Computed values

We ran mBEEF on a (100)-oriented surface of In2AsSb [P4/nmm, No. 129] (8.5 Å thick) and found that its work function φ is 4.71 eV.
We ran vdW-DF2 on the (100) surface of Sc5Co [C2/m] (10.1 Å film) and found that its density of electronic states g(E) within roughly 0.2 eV on either side of the Fermi level is 1.574 states/eV per atom.
We ran DFT-PBEsol on TaPtNiCu [I-4m2, No. 119] and found that its average volume per atom is 13.4 A^3/atom.
When a Ni atom occupying a Pd lattice site in Ba8Pd3Cu [R-3m, No. 166] (substituted fraction x = 1/6) is calculated with DFT (r2SCAN), the unit-cell parameter a is 9.238 Å, the cell parameter along the c axis is 22.72 Å, the average bond length at the dopant site (6 nearest neighbors) is 3.112 Å and the relative change in volume per atom is -0.834 %.
When a neutral N interstitial defect in Ag5Cu4 [P-3m1, No. 164] (36-atom supercell) is calculated with DFT-PBEsol, the density of electronic states g(E) within roughly 0.4 eV on either side of the Fermi level is 0.283 states/eV per atom.
We ran hybrid DFT (HSE06) on Rh4As4Te3Se [R3, No. 146] and found that its average volume per atom is 19.0 A^3/atom.
When a (010)-oriented surface of LaCoC [P21/c, No. 14] (12.5 Å thick) is calculated with DFT (LDA) (remark: doubtful: it includes the strain energy of another functional's geometry), the surface energy per unit area is 1.60 J/m^2.
When a (110)-oriented surface of TiRu2Pt2Al3 [P4mm, No. 99] (6.5 Å thick) is calculated with hybrid DFT (HSE06), the density of electronic states g(E) within roughly 0.2 eV on either side of the Fermi level is 0.280 states/eV per atom.
We ran HSEsol on a (100)-oriented surface of Cs2GeI4 [I4/mmm, No. 139] (8.7 Å thick) and found that its ionisation energy is 5.14 eV.
We ran DFT (r2SCAN) on a neutral vacancy on the K sublattice in K2BaMnV2O8 [P-3m1, No. 164] (28-atom supercell) and found that its cell spin magnetic moment is 9 μB and its maximum atom-resolved spin moment is 4.259 μB.
When Sc4Ir2Rh [R-3m, No. 166] is calculated with PET-OMat-S (machine-learned potential) (remark: without LO-TO splitting), the highest Γ-point phonon frequency is 262 1/cm.
When Hf3NbAl2 [P-3m1, No. 164] is calculated with hybrid DFT (HSE06), the density of electronic states g(E) within roughly 0.2 eV on either side of the Fermi level is 0.720 states/eV per atom.
When Al5AsTe2Se2 [Immm, No. 71] is calculated with optB88-vdW, the density of electronic states g(E) within roughly 0.4 eV on either side of the Fermi level is 0.344 states/eV per atom.
When CsAuTe2Se [C2/c] is calculated with DFT (r2SCAN), the me* is 0.87 mₑ.
We ran hybrid DFT (HSE06) on the (10-10) surface of Y3Au2Ag3 [P-62m] (19.1 Å film) and found that its computed Eg is 0.00 eV.
When Cr substituting for Zn in Cu2ZnSnS4 [I-42m] (1 in 5) is calculated with DFT (r2SCAN), the unit-cell parameter a is 5.444 Å, the cell parameter along the c axis is 10.74 Å, the average bond length at the dopant site (4 nearest neighbors) is 2.380 Å and the relative change in volume per atom is 0.388 %.
When La2CoSi2 [C2/m, No. 12] is calculated with DFT (r2SCAN), the computed Eg is 0.00 eV.
We ran PBEsol+DMFT on CaYNi2As2 [P63/mmc, No. 194] and found that its highest long-lived on-site d-electron moment in the paramagnetic (PM) phase is 0.051 μB and its maximum equal-time d-shell moment is 0.955 μB.
We ran DFT (r2SCAN) on a (10-10)-oriented surface of Sc2Fe3Al [P63/mmc, No. 194] (4.3 Å thick) and found that its density of electronic states g(E) within roughly 0.2 eV on either side of the Fermi level is 0.818 states/eV per atom, its electron spin polarization in an energy window around EF is -28.98 % and its maximum atom-resolved spin moment is 2.744 μB.
When a (110)-oriented surface of Cs2MnBr6 [Fm-3m, No. 225] (11.2 Å thick) is calculated with DFT-PBEsol, the magnetization M is 0.33 Bohr magnetons per atom.
We ran hybrid DFT (HSE06) on a (001)-oriented surface of TiV3 [Cmcm, No. 63] (4.2 Å thick) and found that its density of electronic states g(E) within roughly 0.2 eV on either side of the Fermi level is 0.562 states/eV per atom.
When BaIn6AlGa [P4mm, No. 99] is calculated with rev-vdW-DF2 (remark: doubtful: it includes the strain energy of another functional's geometry), the ΔH_mix relative to BaIn6Ga2 (P4/mmm) and BaIn6Al2 (P4/mmm) is 0.307 meV/atom.
When a neutral vacancy on the Mn sublattice in a sheet of CdMn2Br6 (36-atom supercell) is calculated with HSEsol, the ionisation energy is 6.71 eV.
We ran DFT-PBEsol on Hf3C2N [P-3m1] and found that its second-order elastic constant C33 is 503.9 GPa, its second-order elastic constant C44 is 209.0 GPa, its Poisson's ratio (Voigt–Reuss–Hill average) is 0.192, its polycrystalline longitudinal sound velocity is 6.305 km s⁻¹, its polycrystalline transverse sound velocity is 3.895 km s⁻¹ and its elastic Debye temperature θD is 558.8 K.
We ran DFT (r2SCAN) on a Ba atom occupying a Sr lattice site (8-fold site) in SrHfO3 [Cmcm, No. 63] (substituted fraction x = 1/8) and found that its ΔE_sub is 0.12 eV.
We ran DFT (r2SCAN) on an As atom occupying a Nb lattice site (12-fold site) in Nb5Se4 [I4/m, No. 87] (substituted fraction x = 1/15) and found that its ΔE_sub is 0.63 eV.
We ran DFT-PBEsol on BaAg2BSe4 [I-42m, No. 121] and found that its formation energy is -0.62 eV atom⁻¹.
We ran DFT (r2SCAN) on a neutral vacancy on the Mo sublattice in MoRh7 [Fm-3m, No. 225] (32-atom supercell) and found that its density of electronic states g(E) within roughly 0.4 eV on either side of the Fermi level is 1.075 states/eV per atom.
We ran optPBE-vdW on a neutral vacancy on the Pt sublattice in NbPtCu [P-6m2, No. 187] (36-atom supercell) and found that its density of electronic states g(E) within roughly 0.4 eV on either side of the Fermi level is 0.565 states/eV per atom.
We ran DFT (r2SCAN) on Ti2Co3NiSi3Ge [P1, No. 1] and found that its formation energy is -0.49 eV atom⁻¹.
When a neutral O interstitial defect in Co5NiSe8 [I-4m2, No. 119] (vs. pure elements, 28 atoms/cell) is calculated with N12 (remark: doubtful: it includes the strain energy of another functional's geometry), the formation enthalpy is 0.15 eV.
When MgCdTe2 [I-42d, No. 122] is calculated with DFT (r2SCAN), the computed Eg is 2.10 eV.